First-principles data

Compound & Space group & System & Method & Remark & Result \\
\hline
zinc-blende SiGe & - & Sn_{Ge}–F_{i} complex, an ordered alloy, charge +1, C1 but nearly Cs symmetry, atom: the defect's F, with 1 Si and 1 Sn as neighbours & DFT (r2SCAN) & the defect has a further local mode, which wasn't calculated & on-site force constant (stiffest axis, with all other atoms held) 24.7 eV/Å²; on-site force constant (middle axis, with all other atoms held) 2.66 eV/Å²; on-site force constant (softest axis, with all other atoms held) 0.96 eV/Å² \\
AlN & - & point defect W_{Al}, charge 0, spin 3/2, about Cs symmetry, nucleus: N with 3 Al at 1.86 to 1.88 Å and 1 W at 2.18 Å, 2.18 Å from the atom with the most spin & hybrid DFT (HSE06) & the ground state is unsure & net p spin on the atom (in its PAW sphere) 0.058 electrons \\
the aqueous equilibrium [Ir(H2O)6]³⁺ + C2H2N3⁻ ⇌ [Ir(C2H3N3)(OH)(H2O)4]²⁺ + H2O & - & ligand, in any protonation state: 1,2,4-triazole & ωB97M-V/SMD//B3LYP-D4 with 12 explicit outer waters plus a DLPNO-CCSD(T) correction found without them & the same calculation in ωB97M-V/SMD missed its lab check; the method's mean absolute error on like measurements is 2.3 log units & log10 of the binding constant at 25 °C 19.6 \\
low quartz (SiO2) & - & C_{Si}–Mg_{Si} complex, global-minimum configuration found for each charge state & DD-r2SCAN & not checked against measurements & transition level above valence band (-1/-2) 5.19 eV; pressure coefficient of the transition level's height above the valence band (-1/-2) -127 meV/GPa; pressure coefficient of the transition level's depth below the conduction band (-1/-2) 256 meV/GPa \\
GaP & - & N_{P}–Va_{Ga} complex, charge -1, C3v symmetry, local vibrational mode: the 2nd highest of 2, in a phonon gap & DFT (r2SCAN) & its lab check passed, but had no case like this; the cell may be too small & isotope shift of the harmonic wavenumber (¹⁵N in place of ¹⁴N at the defect's N) -5.2 cm-1 \\
Al7ScN8 & No. 8 & point defect W_{i}, ordered alloy & DD-RSH-CAM & a lower state may be missing; spin-orbit coupling matters here, and is left out; less sure for a partly filled d or f shell; a charge may not be stable; this method missed its lab check & transition level above valence band (-2/-3) 6.00 eV; transition level below conduction band (-2/-3) 0.01 eV \\
HfZrO4 & Pc & Al on Zr's site next to Ta on Hf's site, polar orthorhombic phase, Hf and Zr in alternate (001) planes, charge +1, spin 1/2, about C1 symmetry, nucleus: O with 1 Ta at 2.04 Å and 2 Zr at 2.04 to 2.33 Å, 2.67 Å from the atom with the most spin & r2SCAN on HSE06 geometries & a lower, rearranged state exists; in a test radical the isotropic part was over 25% off the all-electron value & isotropic ¹⁷O hyperfine coupling a -12.2 MHz; axial ¹⁷O hyperfine coupling b (A∥ = a + 2b) -10.8 MHz \\
amorphous 1:4:1 indium-gallium-zinc oxide & - & O atom (neighbours Ga at 1.85 Å (which has 5 O), Ga at 1.87 Å (5 O), Ga at 1.99 Å (5 O)), non-defective cell, melt-quench realization 5, spectrum broadened by 1 eV, photon energies calibrated using the experimental ZnO peak & r2SCAN with half a core hole & not checked against measurements; a learned potential made the glass & peak cross-section of the O K-edge absorption (1st of 3 peaks) 1.03 Mb; peak cross-section of the O K-edge absorption (2nd of 3 peaks) 1.28 Mb; peak cross-section of the O K-edge absorption (3rd of 3 peaks) 1.01 Mb \\
α-Al2O3 & No. 167 & point defect Re_{Al}, charge -1, spin 1/2, about C1 symmetry, nucleus: Re with 6 O at 2.08 to 2.13 Å, part of the defect and with the most spin & DD-PBE0 on HSE06 geometries & transition-metal guests' couplings missed their lab check; the orbital term is left out, and may be large & axial ¹⁸⁷Re hyperfine coupling b (A∥ = a + 2b) -231 MHz \\
diffusion of the interstitial C along the coincidence interface of C54 TiSi2(001) with Si-terminated 3C-SiC(111) & - & lattice-matched with 3:7 surface cells at a relative rotation of 10.7°, SiC lattice strained 1.6% and 1%, lattice parameters ordered a < b < c & RPBE & the same calculation in r2SCAN missed its lab check; an idealized interface & migration barrier (along [110]) 1.79 eV; migration barrier (in the plane, perpendicular to [110]) 1.79 eV; migration barrier in the easiest direction minus the bulk's 0.95 eV; migration barrier in the easiest direction minus the bulk's, plus the segregation energy -0.84 eV \\
β-Si3N4(0001) with 6.0 NH2/nm² and 6.0 NH/nm² & - & band of the bend of NH bonded to two B and Si (mixed with the bend of NH bonded to two Si; the lower in wavenumber of 2 such; one mode per cell) at the reacting site after the step N-H* + B2H6 → N-B2H5* + H2, in-plane cell area of 1.5 nm² & r2SCAN+rVV10 & such values missed their lab check in r2SCAN+rVV10; the product may have lower forms & harmonic wavenumber 1180 cm-1 \\
GaN & No. 186 & ordered alloy formed by replacing 1 out of every 4 Ga atoms with Sc, wurtzite phase, neutral Ga3ScN4 cell with P3m1 symmetry, Sc ordered in complete (0001) layers & DFT (r2SCAN) & a metastable form, as the cell has a lower one with no load; good to about 1 Å³ & volume change per Sc atom (from the pure host) 5.9 Å³ \\